tetragonal BaCu2Te2 (space group I4/mmm) / PBE / calculated least direct gap 0.18 eV
orthorhombic BiNbO4 (space group Pnna) / r2SCAN / density 7.24 g/cm³ / energy above competing phases -38 meV/atom / cohesive energy 5.65 eV/atom [expt.: BiNbO4 (phase not stated): density = 7.297 g/cm³ (from XRD lattice parameters)]
AgFePdF6 (space group Pmma) / r2SCAN linear response / magnon bandwidth by linear response 336 meV / Curie-Weiss temperature by linear response -521 K / magnon speed by linear response 39.3 km/s
tetragonal MnI2 (space group I-42d) / r2SCAN+U / density 4.08 g/cm³ / energy above competing phases 31 meV/atom [expt.: MnI2 (P-3m1): density = 5.01 g/cm³]